{"compound": "HgCdS2", "space_group": "R3m", "system": "on the lattice of HgZnS2", "method": "PBEsol", "mean distance to the nearest neighbour [Å]": 2.427, "mean distance from the Cd site to its 4 nearest neighbours [Å]": 2.425}
{"compound": "ScGaGe", "space_group": "Cmcm", "method": "PET-OMat-S (machine-learned potential)", "bulk modulus [GPa]": 75}
{"compound": "Au2InBi2", "space_group": "P21/m, #11", "system": "+1.6% (100) biaxial strain, out-of-plane dimension fixed", "method": "SevenNet-0 (machine-learned potential)", "remark": "doubtful: it relaxed to a cell whose proportions differ from the given one's by over 8%", "energy relative to the unstrained cell [meV/atom]": 4.010, "mean in-plane stress, positive in tension [GPa]": 1.382}
{"compound": "Cu2GaAlS4", "space_group": "Fmm2, #42", "method": "WC", "calculated band gap [eV]": 0.78}
{"compound": "C6H6N4O2", "space_group": "P-1, #2", "method": "TASK", "calculated band gap [eV]": 2.94}
{"compound": "Hf2Zr2CN3", "space_group": "P3m1, #156", "system": "P = 1.5 GPa", "method": "r2SCAN", "density of states within about 0.2 eV of the Fermi level [states/eV per atom]": 0.245}
{"compound": "Ga13C2", "space_group": "R-3m", "method": "BEEF-vdW", "formation energy [eV per atom]": 0.19}
{"compound": "Na8Mo2N4SO3", "space_group": "P1, #1", "system": "P = 5 GPa", "method": "vdW-DF-C09", "calculated smallest direct gap [eV]": 2.474}
{"compound": "NiAl2Se4", "space_group": "C2/m, #12", "system": "in the NiCo2Se4 lattice", "method": "r2SCAN", "mean distance to the nearest neighbour [Å]": 2.392, "mean distance from the Al site to its 7 nearest neighbours [Å]": 2.514}
{"compound": "MoCrSb4", "space_group": "Cm, #8", "system": "biaxial ε_∥ = +2.4%, (001) plane", "method": "r2SCAN", "longest distance from Cr to its first shell of neighbours [Å]": 3.091, "strain normal to the (001) plane [%]": -1.484}
{"compound": "BaZnSb2", "space_group": "P4/nmm, #129", "system": "biaxial ε_∥ = +1.6%, (001) plane", "method": "MS-B86bl", "calculated band gap [eV]": 0.00}
{"compound": "WVO4", "space_group": "I41md, #109", "system": "+1.5% strain applied along the [100] axis", "method": "r2SCAN", "volume [Å³ per atom]": 10.6}
{"compound": "Tl2CdSiS4", "space_group": "I-42m, #121", "system": "in the Tl2CdGeS4 lattice", "method": "HSE06", "calculated band gap [eV]": 1.76}
{"compound": "Au6Mn5", "space_group": "Immm, #71", "system": "P = 4 GPa", "method": "PBEsol", "calculated band gap [eV]": 0.00}
{"compound": "Co6Mg3Al2Si", "space_group": "Immm", "system": "at 4.5 GPa", "method": "HSE06", "calculated band gap [eV]": 0.00}
{"compound": "Ca2SnO4", "space_group": "Pnma", "method": "MACE-MPA-0 (machine-learned potential)", "formation energy [eV per atom]": -2.55}
{"compound": "OsAsSe", "space_group": "P21/c, #14", "method": "PET-OMat-S (machine-learned potential)", "volume [Å³ per atom]": 18.2}
{"compound": "TaMnNi5Rh", "space_group": "Pmmm, #47", "system": "-1.6% strain applied along the [010] axis", "method": "PET-OMat-S (machine-learned potential)", "energy relative to the unstrained cell [meV/atom]": 2.665, "uniaxial stress, positive in tension [GPa]": -4.480}
{"compound": "Y2HfTiZn12", "space_group": "P-6m2, #187", "method": "WC", "density of states within about 0.4 eV of the Fermi level [states/eV per atom]": 0.476}
{"compound": "La4ZnAg2Ga", "space_group": "R3m, #160", "system": "R3m site ordering, fraction of unlike pairs = 25%", "method": "PBEsol", "formation energy [eV per atom]": -0.33}
{"compound": "LaAlO", "space_group": "P4/nmm, #129", "system": "biaxial ε_∥ = -1%, (001) plane", "method": "r2SCAN", "density of states within about 0.2 eV of the Fermi level [states/eV per atom]": 0.499, "energy relative to the unstrained cell [meV/atom]": 1.903, "mean in-plane stress, positive in tension [GPa]": -1.198}
{"compound": "CsTmO2", "space_group": "R-3m, #166", "method": "OFR2", "density of states within about 0.2 eV of the Fermi level [states/eV per atom]": 1.349, "mean Fermi velocity [10⁵ m/s]": 0.210, "spin polarisation near the Fermi level [%]": -100, "largest spin moment on one atom [μB]": 1.816}
{"compound": "Rb2LiCrI6", "space_group": "P-3m1, #164", "method": "WC", "hole mass (harmonic mean over directions) [m_e]": 0.864, "largest spin moment on one atom [μB]": 2.809, "magnetocrystalline anisotropy (positive for an easy axis) [meV/atom]": 0.007, "magnetocrystalline anisotropy per volume (positive for an easy axis) [MJ/m³]": 0.031, "orbital moment of the most magnetic element [μB]": 0.080}
{"compound": "VIr4Fe3", "space_group": "I4/mmm, #139", "method": "LDA", "remark": "not the ground state; doubtful: it includes the strain energy of another functional's geometry", "formation energy [eV per atom]": -0.12}
{"compound": "Ni2CuIn", "space_group": "P4/mmm, #123", "method": "MACE-MPA-0 (machine-learned potential)", "formation energy [eV per atom]": -0.06}
{"compound": "Mg4TiSnO8", "space_group": "P-1", "system": "-1.5% biaxial strain in the (001) plane", "method": "r2SCAN", "longest distance from O to its first shell of neighbours [Å]": 2.223, "strain normal to the (001) plane [%]": 1.068}
{"compound": "Ga5PAs4", "space_group": "Imm2, #44", "system": "biaxial ε_∥ = +1.5%, (001) plane", "experiment": "GaP0.2As0.8 (alloy, F-43m): band gap = 1.67 eV (polycrystal, 1e+17 carriers per cm³, 300 K, direct, electroreflectance)", "method": "HSE06@PBE", "calculated smallest direct gap [eV]": 1.234}
{"compound": "Ag3PO4", "space_group": "P-43n, #218", "system": "uniaxial [001] strain of +1.6%, laterally clamped", "method": "r2SCAN", "median energy of the optical transitions [eV]": 8.187, "energy relative to the unstrained cell [meV/atom]": 0.954, "uniaxial stress, positive in tension [GPa]": 1.813}
{"compound": "SrAg3Ga2", "space_group": "P6/mmm", "method": "PET-OMat-S (machine-learned potential)", "lowest optical phonon at the zone centre (negative if imaginary) [cm⁻¹]": 59.75}
{"compound": "BaPb2Te3", "space_group": "P-3m1, #164", "system": "biaxial ε_∥ = -0.5%, (0001) plane", "method": "HSE06", "calculated smallest direct gap [eV]": 1.804, "median energy of the optical transitions [eV]": 3.565}
{"compound": "Ti4NbCo5", "space_group": "P4/mmm", "system": "-1.6% biaxial strain in the (100) plane", "method": "PBEsol", "remark": "doubtful", "density of states within about 0.2 eV of the Fermi level [states/eV per atom]": 1.044, "spin polarisation near the Fermi level [%]": 13.04, "largest spin moment on one atom [μB]": 0.636, "energy relative to the unstrained cell [meV/atom]": 0.669}
{"compound": "Cs2LiCoI6", "space_group": "P-3m1, #164", "method": "PET-OMat-S (machine-learned potential)", "shear modulus (Hill average) [GPa]": 3.67, "Young's modulus (Hill average) [GPa]": 9.41, "elastic constant C11 [GPa]": 19.58, "elastic constant C12 [GPa]": 5.39, "elastic constant C13 [GPa]": -0.93, "elastic constant C33 [GPa]": 19.31}